DFT results

Q: What does DFT (PBE) give for Co₂Fe₂Mn [Fmmm] (-3% biaxial strain in the (001) plane) (remark: doubtful)?
A: The energy relative to the unstrained cell is 27.16 meV/atom.

Q: What does DFT-LDA give for ZnCd₂Cl₆ [C2/m] (+1.6% biaxial strain in the (010) plane)?
A: The energy relative to the unstrained cell is 1.944 meV/atom and the mean in-plane stress, positive in tension is 0.864 GPa.

Q: What does Stillinger-Weber (force field) give for zinc-blende gallium nitride [F4̄3m] (+3% biaxial strain in the (110) plane)?
A: The energy relative to the unstrained cell is 24.68 meV/atom and the mean in-plane stress, positive in tension is 11.22 GPa.

Task: estimate the GFN1-xTB (tight binding) result for Si₂GeSn [Cm] (+1.8% shear strain between [010] and [100]) (remark: doubtful: the cells may differ in a second way, such as a distortion that only some of them made, so their differences needn't come from the stated change).
Answer: energy relative to the unstrained cell 0.088 meV/atom and shear stress 0.374 GPa

Q: What does DFT (PBEsol) give for SnPbSSe [R3m] (+1.6% biaxial strain in the (0001) plane)?
A: The energy relative to the unstrained cell is 3.064 meV/atom and the mean in-plane stress, positive in tension is 1.224 GPa.

Q: What does DFT-LDA give for hafnium titanate [I4̄m2] (+2.4% biaxial strain in the (001) plane)?
A: The energy relative to the unstrained cell is 13.06 meV/atom and the mean in-plane stress, positive in tension is 7.322 GPa.

Q: What does SevenNet-l3i5 (machine-learned potential) give for Al3Ni2 [R-3m] (+2% biaxial strain in the (11-20) plane)?
A: The energy relative to the unstrained cell is 5.518 meV/atom and the mean in-plane stress, positive in tension is 3.164 GPa.

Task: estimate the PET-OMat-S+D3(BJ) (machine-learned potential) result for CdHgC₂O₆ [R3̄] (+1.5% biaxial strain in the (0001) plane).
Answer: energy relative to the unstrained cell 2.379 meV/atom and mean in-plane stress, positive in tension 2.085 GPa

Q: What does PET-MAD-S 1.6 (machine-learned potential) give for NbTi₂N₃ [Immm] (-1% biaxial strain in the (100) plane)?
A: The energy relative to the unstrained cell is 2.841 meV/atom and the mean in-plane stress, positive in tension is -4.806 GPa.

Q: What does DFT-LDA give for Sn₂GeSi [Pmm2] (-2% biaxial strain in the (001) plane)?
A: The energy relative to the unstrained cell is 6.769 meV/atom and the mean in-plane stress, positive in tension is -2.041 GPa.

Q: What does DFT (PBEsol) give for Al₄PSb₃ [Pmm2] (+1% biaxial strain in the (001) plane)?
A: The energy relative to the unstrained cell is 1.414 meV/atom and the mean in-plane stress, positive in tension is 0.856 GPa.

Q: What does DFT (PBEsol) give for rock-salt lithium chloride (+2.4% biaxial strain in the (110) plane, other dimensions held)?
A: The energy relative to the unstrained cell is 4.228 meV/atom and the mean in-plane stress, positive in tension is 1.855 GPa.